Computed values

- Hf5TaGe4 (201) (P4/m, tetragonal): DFT (r2SCAN) surface energy σ 1.97 J m⁻²
- NdNi2Ge2 (I4/mmm, tetragonal): DFT (r2SCAN) bulk elastic modulus 122 GPa
- cadmium metaarsenate (CdAs2O6) (P-31m, trigonal): hybrid DFT (HSE06) computed direct gap E_g^dir 4.59 eV, computed band gap including spin-orbit coupling 4.16 eV
- ordered Ta1.75Nb0.25W (101) (Immm, orthorhombic): r²SCAN+rVV10 vacuum work function 4.10 eV
- EuOs2P2 (I4/mmm): DFT (r2SCAN) crystal density 11.18 g cm⁻³, energy above the convex hull of competing phases 8 meV per atom, cohesive energy 5.83 eV per atom, density of states at the Fermi level 0.47 per eV per atom
- Sc8ZrN6 (R-3): DFT (r2SCAN) E_surf for the lowest-energy termination of the most easily formed face in the N-rich limit 1.58 J m⁻², WF of the most easily formed facet in its most stable termination at the nitrogen-rich chemical potential limit 4.52 eV
- Ag2FeSnSe4 (Pmn2_1, orthorhombic): DFT (r2SCAN) crystal density 5.57 g cm⁻³, energy above the convex hull of competing phases 18 meV per atom, cohesive energy 3.29 eV per atom
- CsAgSn3 (105) (I4mm, tetragonal): r²SCAN+rVV10 surface energy σ 0.54 J m⁻²